First-principles data

distorted, bare (100) slab of cubic TaN, surface Ta atom (bonded to 5 N, and to N and Si of the adsorbate; 0.4 Å below the adsorbate-free surface's top heavy atom) beside reacted SiH3(NiPr2) (split into C6H16NSi (on N and Ta) and H (on Ta)), coverage = 0.65/nm2 by r²SCAN+rVV10 (remark: the thin slab distorts; the surface is metastable, as it has a lower form; other products may be lower) → shortest bond length Ta-N 2.25 Å, longest bond length Ta-N 2.49 Å, bond length Ta-N (to the adsorbate) 2.36 Å, bond length Ta-Si (to the adsorbate) 2.73 Å